Computed values

formula	space group	case	functional	remark	energy of substitution [eV]
tetragonal Cr3MnGa2	P4mm	Ge_Ga (next to 6 Cr, 4 Ga and 4 Mn), site fraction 1/8	DFT (LDA)	doubtful: it includes the strain energy of another functional's geometry	0.12
tetragonal AgAlGeSe4	I-4	As_Se, site fraction 1/20	DFT-r2SCAN	-	1.62
tetragonal Pd3Ge	I4/mcm	Li_Pd (13-fold site), site fraction 1/24	DFT-r2SCAN	-	-0.35
Cd3ZnSSe3	Pm	Au substituting for Cd (site 1 of 3), 1 in 12	DFT-HSE06	doubtful: it includes the strain energy of another functional's geometry	2.61
tetragonal InBi	P4/nmm	Te_In, site fraction 1/16	DFT-HSE06	doubtful	0.68
tetragonal CaAl4	I4/mmm	La_Ca, site fraction 1/9	DFT-r2SCAN	-	-0.80
Pd2Sn	Pnma	In substituting for Sn, 1 in 8	OFR2	doubtful: it includes the strain energy of another functional's geometry	-0.15
tetragonal RuSn2	I4/mcm	In_Sn, site fraction 1/16	DFT-r2SCAN	-	0.08
rhombohedral Na2AgSbBr6	R3	I_Br (site 1 of 2), site fraction 1/24	DFT (LDA)	doubtful: it includes the strain energy of another functional's geometry	0.43
monoclinic Sc6SnSe5	C2/m	Ta_Sc (site 1 of 2), site fraction 1/24	PET-OMat-S (machine-learned potential)	-	3.40
CaAu6Ge2	P4/mmm	Pd substituting for Au (12-fold site), 1 in 24	r2SCAN+SOC	doubtful: it includes the strain energy of another functional's geometry	-0.30
trigonal TaNb2MoC2	P3m1	Sn_Ta, site fraction 1/4	AM05	doubtful: it includes the strain energy of another functional's geometry	2.88